Compound	Symmetry	Functional	E_f [eV atom⁻¹]
LaPtBiO6	P312	HSE06 hybrid DFT	-1.5
LaAuCu4	F-43m	DFT-LDA	-0.3